Simulation summary

Task: estimate the B3LYP-D4/C-PCM result for the first transition state in the aqueous cleavage of the Ge-O bond of Ge(OH)3-OSiH3 (a cluster model of SiGe's oxide) by H2O2 (keeping its O-O bond) (3 further explicit waters, etchant at 1 mol/L, associative path; at this point: Ge-O forms and H transfer).
Answer: Ge–O distance to the leaving group 1.819 Å, magnitude of the imaginary wavenumber 440 cm^-1, length of the forming Ge–O bond 2.061 Å and angle between the forming bond and the leaving-group bond 84 °

Task: estimate the B3LYP-D4/C-PCM result for the sixth transition state in the aqueous cleavage of the Ge-O bond of Ge(OH)2F-OGe(OH)3 (a cluster model of GeO2) by HF (3 further explicit waters, etchant at 1 mol/L, associative path; at this point: Ge-O breaks).
Answer: Ge–O distance to the leaving group 2.720 Å and magnitude of the imaginary wavenumber 37 cm^-1